Crystal & Symmetry & Case & Theory & Result \\
\hline
hexagonal In$_2$SbBr & P$\bar{6}$m2, hexagonal & at 2 gigapascals & PBE+D3(BJ) & near-Fermi-level density of states (DOS, window half-width ≈ 0.2 eV) 0.372 states/eV per atom \\
hexagonal LiZn$_7$ & P$\bar{6}$m2, hexagonal & - & DFT-LDA & near-Fermi-level density of states (DOS, window half-width ≈ 0.2 eV) 0.210 states/eV per atom \\
NiAs-type BiNi & - & - & GGA-PBEsol & near-Fermi-level density of states (DOS, window half-width ≈ 0.2 eV) 0.659 states/eV per atom; mean magnitude of the group velocity on the Fermi surface 5.794 10⁵ m/s \\
monoclinic GeSi$_3$C$_3$Sn & Cm, monoclinic & +1% (100) biaxial strain, out-of-plane dimension fixed & PBE+D3(BJ) & near-Fermi-level density of states (DOS, window half-width ≈ 0.2 eV) 0.097 states/eV per atom \\
PtNiSi & F-43m & at 5 GPa & r²SCAN & near-Fermi-level density of states (DOS, window half-width ≈ 0.2 eV) 0.563 states/eV per atom; mean magnitude of the group velocity on the Fermi surface 7.194 10⁵ m/s \\
TaSiC2 & P63mc & - & DFT-LDA & near-Fermi-level density of states (DOS, window half-width ≈ 0.2 eV) 0.338 states/eV per atom \\
RuNiAl2 & Cmmm & +3% uniaxial strain along [100] & DFT-LDA & near-Fermi-level density of states (DOS, window half-width ≈ 0.2 eV) 0.257 states/eV per atom \\
trigonal CoPdNi & P3m1, trigonal & - & GGA-PBEsol & near-Fermi-level density of states (DOS, window half-width ≈ 0.2 eV) 1.271 states/eV per atom; mean magnitude of the group velocity on the Fermi surface 2.906 10⁵ m/s; spin polarisation in the vicinity of the Fermi level -73.12 %; maximum local spin moment 1.840 Bohr magnetons \\